We ran r²SCAN on SrCaLa14 [P4/mmm] and found that its V/N is 40 Å3/atom. When HfTiAg2Ge4 [P4mm] is calculated with r²SCAN, the ε_2 at 0.5 eV excluding the intraband (Drude) term is 43, the ε_2 at 0.75 eV excluding the intraband (Drude) term is 46, the ε_2 at 1 eV excluding the intraband (Drude) term is 47, the ε_2 at 1.25 eV excluding the intraband (Drude) term is 38, the ε_2 at 1.5 eV excluding the intraband (Drude) term is 35 and the ε_2 at 2 eV excluding the intraband (Drude) term is 26. When Bi2PdRuZr2 [I-42d, no. 122] is calculated with r2SCAN shifted to the HSE06 gap, the n(E ⊥ c) at 589 nm is 5.80 and the refractive index for 589 nm light polarised parallel to the c-axis is 5.86. We ran r2SCAN+U on Ni3Na3IO8 [R-3m, no. 166] and found that its V/N is 12 Å3/atom.